Computed values

With PBEsol, we obtain for the (11-1) facet of beta-tantalum oxynitride [P2_1/c, No. 14] a surface energy per unit area of 1.40 J/m2.
With r2SCAN, we obtain for the (001) facet of Ag3BiSe4 [C2/m, No. 12] a surface energy per unit area of 0.40 J/m2.
With r2SCAN, we obtain for the (201) facet of HfNbO4 [C2/m, No. 12] a surface energy per unit area of 1.04 J/m2.
Calculations on the (021) surface of Co15B16As [Cm] with r2SCAN yield a surface energy per unit area of 1.51 J/m2.